## C8H5NiS3Se2 [P2_1, monoclinic]
r²SCAN+rVV10 results
conduction-band effective mass at 10° from [101]: 8.4 m_e
electron effective mass along [010]: 16 m_e
conduction-band effective mass at 26° from [10−1]: 19 m_e

## Bi4GeTe6S [P-3m1]
r²SCAN+rVV10 results
in-plane (ab) electron effective mass: 0.31 m_e
electron effective mass me* along the c direction: 4.3 m_e

## Na2AgAsO4 [Pmn2_1, orthorhombic]
r²SCAN results
effective electron mass in the a direction: 0.36 m_e
electron effective mass me* along the c direction: 0.45 m_e
electron effective mass along [010]: 0.47 m_e

## Pb2SeS [R-3m, rhombohedral]
r²SCAN+rVV10 results
in-plane (ab) electron effective mass: 0.18 m_e
electron effective mass me* along the c direction: 0.17 m_e